First-principles data

Task: estimate the GGA-PBEsol result for hexagonal close-packed potassium.
Answer: density 0.914 g/cm³, mean distance to the nearest neighbour 4.610 Å, lattice constant a 4.610 Å, lattice constant c 7.720 Å and shortest distance from K to another atom 4.610 Å
Measurements on K (Im-3m) find a density of 860 kg/m³ (at STP).